Computed values

[DFT (LDA)] r-BN [R3m], 2D sheet, 2 layers (remark: doubtful): CBM depth below vacuum = 2.03 eV; vs lab value: BN (cubic, F-43m): electron affinity = -0.3 eV
[r2SCAN+D3(BJ)] Bi2InSbTe3Se3, 2D sheet (remark: doubtful): CBM depth below vacuum = 4.71 eV
[DFT-PBEsol] ordered AlP0.2As0.8 [I-4m2], (100) face, 4.0 Å film: theoretical smallest valence-to-conduction band gap at the same k-point = 2.009 eV
[DFT-r2SCAN] ordered Al0.25In0.75 [I4/mmm] (remark: doubtful: the cell and its end members may not have kept one structure): alloy formation energy referenced to the I4/mmm phases of indium and aluminum = 137.6 meV/atom
[DFT-PBEsol] TaVO5 [P2_1/m], (010) face, 5.6 Å film: specific surface energy = 0.57 J/m2
[HSE06@PBE] BiSbSeTe2 [R3m], sheet, 1 layer: theoretical energy gap = 1.12 eV
[HSEsol] ordered ZnS0.5Se0.5 [P6_3mc], (10-10) face, 10.3 Å film: theoretical smallest valence-to-conduction band gap at the same k-point = 2.337 eV
[HSE06@PBE] 3C-SiC [F-43m], (110) surface, 4.7 Å film, hydrogen-capped: theoretical smallest valence-to-conduction band gap at the same k-point = 3.861 eV; vs lab value: bulk SiC (cubic, F-43m): smallest direct gap = 6.0 eV (300 K)
[DFT-HSE06] PbSnSSe [R3m], (11-20) surface, 6.3 Å film: theoretical smallest valence-to-conduction band gap at the same k-point = 1.036 eV
[DFT-r2SCAN] Hf3ZrMo2N6 [R3], point defect Nb_Zr, 1 in 4: unit-cell parameter a = 5.244 Å, lattice constant c = 17.17 Å, average nearest-neighbor distance at the 6-coordinate dopant site = 2.280 Å, change in average atomic volume = -0.280 %
[AM05+SOC] Ga6PAs5 [P3m1], point defect Si_As (site 1 of 5), 20% Si: theoretical gap between the highest occupied and lowest unoccupied levels = 0.000 eV
[EAM (force field)] CoAgAl [P3m1]: elastic stiffness c44 = 41.13 GPa, νH = 0.343, vL (polycrystal) = 5.209 km/s, S-wave velocity of the polycrystalline material = 2.544 km/s, elastic-constant Debye temperature TD = 345.5 K